| crystal | system | functional | remark | harmonic frequency [1/cm] |
|---|---|---|---|---|
| α-cristobalite SiO2(101) with 4.9 single silanols per nm² | band of the C-H stretch of CH bonded to two C and Ru (mixed with the antisymmetric C-H stretch of CH3 bonded to C; one mode per cell) at the reacting site after the step O-H* + Ru(EtCp)(dmpd) → O-Ru(dmpd)* + EtCpH (dmpd = 2,4-dimethylpentadienyl), 1.6 nm² cell | DFT-PBEsol | such values missed their lab check in r2SCAN+rVV10; the product may have lower forms | 3046 |